Computed values

At the HSE06 level, the (001) surface of Ir2In5 intermetallic (C2/c) (thickness t = 11.4 Å) (remark: doubtful: it includes the strain energy of another functional's geometry) shows a surface energy of 1.19 J/m2. At the PET-OMAD-S (machine-learned potential) level, Ta6VMo5C2N6 (P4mm) (middle pair) shows a pair binding energy (negative = bound) of -0.026 eV. At the SevenNet-0 (machine-learned potential) level, a neutral Ni vacancy (site 1 of 3) in La2Ni4AgP3 (P-4m2) (30-atom cell, from the pure elements) shows a defect formation energy of 0.62 eV. According to GAM, the (110) surface of PdAgZnIn intermetallic (F-43m) (thickness t = 4.5 Å) has a DOS within ~0.2 eV of EF of 0.521 states/eV per atom. At the r2SCAN+rVV10 level, the (100) surface of La2Ni3Si2 (C2/m) (9.5 Å film) shows a surface energy of 1.41 J/m2. At the SCAN+rVV10 level, the (010) surface of Cu2HgGeSTe3 (Cm) (thickness t = 8.5 Å) (remark: doubtful: it includes the strain energy of another functional's geometry) shows a surface energy of 0.48 J/m2. According to r2SCAN, the (11-20) surface of CoCuAl5 intermetallic (R3m) (thickness t = 5.6 Å) has a work function Φ of 4.33 eV. According to r2SCAN, AgIn2Po3At (P1) has a calculated ε(lowest unoccupied) − ε(highest occupied) of 0.082 eV. According to MACE-MPA-0 (machine-learned potential), TiV (P4/nmm) has a Voigt–Reuss–Hill shear modulus of 16.59 GPa, an isotropic Young's modulus in the Voigt–Reuss–Hill (VRH) scheme of 47.28 GPa, an elastic constant C11 of 150.5 GPa, an elastic constant C12 of 68.96 GPa, an elastic constant C13 of 80.92 GPa and an elastic constant C33 of 191.7 GPa. According to r2SCAN, a (010)-oriented slab of ZrRuIn intermetallic (t_film ≈ 12 Å, surface ∥ parent {001}_tet, Ga replacing the outermost In) has a DOS within ~0.2 eV of EF of 0.779 states/eV per atom. At the r2SCAN level, magnesium at the tantalum position in Ta3Sn intermetallic (Pm-3n) (1 out of 24) shows a DOS within ~0.4 eV of EF of 0.788 states/eV per atom. At the HSE06 level, tungsten at the indium position in cubic indium(III) nitride (1 out of 27) shows a calculated largest gap near EF of 0.323 eV and a calculated ε(lowest unoccupied) − ε(highest occupied) of 0.000 eV. In experiments on undoped InN (zincblende, F-43m), the band gap is 0.61 eV (direct). At the HSE12 level, a neutral titanium-on-tellurium antisite in a sheet of ZrTiSe2Te2 (supercell of 36 atoms) shows a calculated ε(lowest unoccupied) − ε(highest occupied) of 0.334 eV. At the PBEsol level, the hafnium nickel arsenide HfNi7As2 (I4/mmm) shows a volume per atom of 12.8 Å^3/atom. According to mBJ, fluorine at the oxygen position (site 1 of 2) in β-RbCO2 (1 out of 16) has a net μ_spin per cell of 1 μB and a largest on-site spin moment of 0.322 μB. At the r2SCAN level, the rubidium sodium bismuth arsenide Rb8Na4BiAs3 (Imm2) shows an enthalpy of formation of -0.47 eV atom⁻¹. At the HSE06 level, a neutral palladium-site vacancy in V6PdAl intermetallic (Pm-3) (32-site supercell, all Δμ = 0 relative to the elemental phases) (remark: doubtful: it includes the strain energy of another functional's geometry) shows a defect formation energy of 4.27 eV. At the rVV10 level, ScSbSe3 (R3m) shows a volume per atom of 26.4 Å^3/atom. At the r2SCAN+SOC level, the (100) surface of chromium monosilicide (P4/nmm) (thickness t = 10.5 Å) (remark: doubtful) shows a work function Φ of 4.69 eV. As measured, CrSi (P213) has a work function of 3.47 eV (298 K). According to r2SCAN+SOC, the (0001) surface of YPt2Pd3 intermetallic (R-3m) (thickness t = 7.0 Å) (remark: doubtful) has a DOS within ~0.2 eV of EF of 0.866 states/eV per atom. At the r2SCAN level, the (110) surface of Nb3MoRu2 intermetallic (P4/mmm) (thickness t = 6.7 Å) shows a work function Φ of 4.53 eV. According to MACE-MPA-0 (machine-learned potential), Sc4AsSe4 (I4/m) has a B0 of 53 GPa. According to LDA, a neutral boron-site vacancy in CsB3H3 (Fm-3m) (supercell of 28 atoms) has a net μ_spin per cell of 1 μB and a largest on-site spin moment of 0.161 μB. According to PBEsol, CoAg3Zn4 intermetallic (P4/mmm) has a volume per atom of 14.2 Å^3/atom. At the r2SCAN level, a (100)-oriented slab of platinum monoboride (approximately 8 Å thick, with Ni on the outermost Pt sites) shows a work function Φ of 5.01 eV. At the HSE06 level, the (110) surface of ZrPd2In intermetallic (P4/mmm) (thickness t = 9.6 Å) (remark: doubtful: it includes the strain energy of another functional's geometry) shows a surface energy of 1.12 J/m2. At the HSE06 level, the (100) surface of hafnium copper germanide Hf2CuGe2 (C2/m) (thickness t = 8.9 Å) (remark: doubtful: it includes the strain energy of another functional's geometry) shows a surface energy of 1.96 J/m2. At the WC level, a (110)-oriented slab of magnesium acetylide (around 14 Å in thickness) shows an electron affinity χ of 4.04 eV. According to LDA, lead at the silicon position in tetragonal silicon disulfide (25% Pb-doped) has a calculated ε(lowest unoccupied) − ε(highest occupied) of 1.419 eV. According to PET-OMAD-S (machine-learned potential), cadmium at the gold position (site 1 of 2) in Au4Ag3Bi intermetallic (Pmma) (1 out of 16) has a substitution energy of -0.20 eV. According to r2SCAN+rVV10, a neutral cadmium-on-tin antisite (site 2 of 3) in cadmium tin oxide CdSn3O4 (P2_1/m) (32-site supercell, all Δμ = 0 relative to the elemental phases) has a defect formation energy of 1.68 eV. At the PET-OMat-S (machine-learned potential) level, Mo substituting for Ti in NiTi (Pnma) (1 in 16) shows a substitution energy of 1.08 eV.